With r2SCAN-D4//ωB97X-D3(BJ), we obtain for the gas-phase dissociation HfMe(NMe2)2 → Hf(NMe2)2 + CH3 (remark: not checked against measurements) a BDE(0 K) of 3.18 eV.
With r2SCAN-D4//ωB97X-D3(BJ), we obtain for the gas-phase dissociation Pt(MeCp)Me2 → PtMe2 + MeCp (remark: not checked against measurements) a BDE(0 K) of 2.23 eV.
Calculations on the gas-phase dissociation As(OH) → As + OH with ωB97M-V//ωB97X-D3(BJ) (remark: not checked against measurements) yield a BDE(0 K) of 3.23 eV.
With PBE0-D3(BJ)//ωB97X-D3(BJ), we obtain for the gas-phase dissociation toluene → C7H7 (SMILES Cc1[c]cccc1) + H (remark: not checked against measurements) a BDE(0 K) of 4.64 eV.
With ωB97M-V//ωB97X-D3(BJ), we obtain for SnClBr → SnCl + Br (gas phase) (remark: not checked against measurements) a BDE(0 K) of 3.27 eV.
With PBE0-D3(BJ)//ωB97X-D3(BJ), we obtain for the gas-phase dissociation SiCl2(NEt2) → SiCl(NEt2) + Cl (remark: not checked against measurements) a BDE(0 K) of 2.85 eV.
With ωB97M-V//ωB97X-D3(BJ), we obtain for BOCl2 → BCl2 + O (gas phase) (remark: not checked against measurements) a BDE(0 K) of 5.91 eV.
Calculations on the gas-phase dissociation POI2 → PI2 + O with ωB97M-V//ωB97X-D3(BJ) (remark: not checked against measurements) yield a BDE(0 K) of 4.85 eV.
With B2GP-PLYP-D3(BJ)//ωB97X-D3(BJ), we obtain for the reaction C2F5Br(g) → CF2Br(g) + CF3(g) (parent molecule: bromopentafluoroethane) (remark: not checked against measurements) a BDE(0 K) of 3.79 eV.
With B2GP-PLYP-D3(BJ)//ωB97X-D3(BJ), we obtain for the gas-phase dissociation WOCl4(OMe2) → WOCl3(OMe2) + Cl (remark: not checked against measurements) a BDE(0 K) of 2.74 eV.
Calculations on the dissociation of gaseous NiO into Ni and O atoms with ωB97M-V//ωB97X-D3(BJ) (remark: not checked against measurements; unsure, as CCSD(T) disagrees; the double hybrid and the other functionals disagree) yield a BDE(0 K) of 3.64 eV.
Calculations on the reaction AlH3(NH3)(g) → AlH3(g) + NH3(g) with PBE0-D3(BJ)//ωB97X-D3(BJ) (remark: not checked against measurements) yield a BDE(0 K) of 1.16 eV.